Calculated properties

crystal & symmetry & system & functional & electron affinity χ [eV] \\
\hline
(010)-oriented Ga4N2PAs surface & #8 & t_film = 7.1 Å & DFT (r2SCAN) & 4.22 \\
(110)-oriented Rb2TeSe2 surface & #36 & t_film = 12.7 Å & DFT-PBEsol & 3.04 \\
(11-20)-oriented RbBrF2 surface & #166 & t_film = 4.6 Å & optB88-vdW & 3.13 \\
(110)-oriented MgSO4 surface & #141 & t_film = 4.7 Å & DFT (r2SCAN) & 2.51 \\
MgLa2IrO6 & P21/c & (010) surface, 11.2 Å film & hybrid DFT (HSE06) & 3.84 \\
(100)-oriented InGa2Al3P6 surface & #5 & t_film = 5.9 Å & DFT-PBEsol & 5.09 \\
(010)-oriented CdZn4S3Te2 surface & #44 & t_film = 6.1 Å & r²SCAN+D3(BJ) & 3.75 \\
AgS2 & #69 & 2D slab, 2 ML & HSE06+D3(BJ) & 5.41 \\
(001)-oriented SnGe5 surface & #11 & d_slab = 10.1 Å, hydrogen termination & DFT (r2SCAN) & 4.27 \\
CuV2F12 & #2 & 2D slab, 1-layer & rVV10 & 7.51 \\
(110)-oriented YTaO4 surface & #109 & t_film = 4.9 Å & DFT-PBEsol & 3.29 \\
In2SeS & Pmn21 & (110) surface, 11.4 Å film & DFT-PBEsol & 4.77 \\